Simulation summary

formula	symmetry	functional	result
AgBS2	P2_1, no. 4	r²SCAN	B 30.9 GPa
AgNb3O8	Cm	r²SCAN	effective mass of electrons 1.20 mₑ